Calculations on Pt8AsS15 in P2/m with DFT-r2SCAN yield a volumetric mass density of 7.19 g/cc, a decomposition energy (negative if stable) of 15 meV/atom and a cohesive energy Ec of 4.30 eV/atom. With DFT-HSE06, we obtain for MgIr2O4 in #227 a calculated direct band gap of 2.92 eV.